First-principles data

Crystal  Case  Functional  Remark  Smallest bonded C–C distance [Å]  Largest bonded C–C distance [Å]  Height above the topmost non-hydrogen atom of the adsorbate-free surface [Å]
α-cristobalite SiO2(101) with 2.4 OSiMe3 and 2.4 OH per nm²  C atom (in a molecule with no bond to the surface; bonded to 3 C) of intact adsorbed benzaldehyde, coverage 0.61 per nm²  r2SCAN+rVV10  one of several forms of this termination; at best metastable, as a reacted form is lower  1.40  1.46  0.0